Computed values

At the LAK on r²SCAN geometries level, a Ga atom (bonded to 5 O; 3.21 Å from the defect) at an O vacancy (charge 0; the missing O was bonded to 2 Ga and 1 Zn; nearest metals Zn at 1.6 Å, Ga at 1.7 Å, Ga at 1.7 Å, Ga at 3.2 Å and Ga at 3.7 Å) in amorphous ternary oxide containing gallium and zinc in a mole ratio of 5 to 1 (remark: such values missed their lab check; a learned potential made the glass) shows a quadrupole interaction constant C_Q of the ⁷¹Ga nucleus of 8.7 MHz.